Calculated properties

We ran r2SCAN meta-GGA on K on B's site in BN [F-43m] and found that its nearest-neighbour distance dNN of K (neighbour: N), charge -2 is 2.00 Å and its K displacement from the ideal lattice site, charge state -2 is 0.03 Å.